With HSE06 (relaxed in HSE06), we obtain for substitutional hydrogen on an oxygen site, H_O, in amorphous indium gallium zinc oxide (In:Ga:Zn = 2:1:3) (avg. over sites) (remark: a learned potential made the glass; not checked against measurements; the RPA puts such levels lower in energy; leaves out sites that trap nothing, so probably too deep for the whole film; some of its traps are shallow in r2SCAN, and may ionise in a larger cell) a trap depth E$_c$ − E$_t$ (+/−) of -0.78 eV.